First-principles data

FeCo2PtNi4 in P4mm / DFT (PBE) / volume: 11.7 Å³/atom
Cd5S4Se in Immm / DFT-LDA / volume: 20.0 Å³/atom
ZrSi$_5$C$_6$ in P3m1 / DFT-LDA / electron effective mass: 0.30 m_e
HfTiO$_4$ in I$\bar{4}$m2, shear strain of +2.25% between the [110] and [001] directions / GW (G0W0 from PBE) (remark: doubtful: the cells may differ in a second way, such as a distortion that only some of them made, so their differences needn't come from the stated change) / theoretical band gap: 4.29 eV [observed: HfTiO4 (orthorhombic, Pbcn): optical gap 3.42 eV (film, as deposited, indirect allowed transition, XPS Hf:Ti 0.48:0.52, optical absorption)]